DFT results

Task: estimate the HSE06 result for SnS in No. 63 (with the lattice vectors of ZnS).
Answer: density of states within about 0.2 eV of the Fermi energy 0.326 states/eV per atom and average Fermi velocity 6.203 10⁵ m/s

Task: estimate the PBEsol result for ZnVPO₆ in No. 8.
Answer: direction-averaged hole mass mh (harmonic mean) 4.004 m_0